{"formula": "the Ti-terminated rock-salt TiN(111) / hcp Ru(0001) junction", "case": "listed from the bottom up, matched at 7:9 surface cells, strained by up to 1.2%, each crystal's close-packed rows turned from the last one's by 19°", "xc": "r2SCAN meta-GGA", "remark": "an idealized interface", "net Bader charge per area of the lower TiN [e/nm²]": 7.3, "net Bader charge per area of the upper Ru [e/nm²]": -7.3}
{"formula": "the Ti-terminated rock-salt TiN(111) / fcc Al(111) junction", "case": "listed from the bottom up, strained by up to 3%, close-packed rows parallel", "xc": "r2SCAN meta-GGA", "remark": "an idealized interface", "net Bader charge per area of the lower TiN [e/nm²]": 5.4, "net Bader charge per area of the upper Al [e/nm²]": -5.4}